SiH2Cl* dissociation to SiHCl* and H* on Mo/Si-terminated t-MoSi2(110) was studied in RPBE//rev-vdW-DF2 (remark: not checked against measurements), where its ΔE_r (each adsorbed species calculated separately) equals -0.09 eV.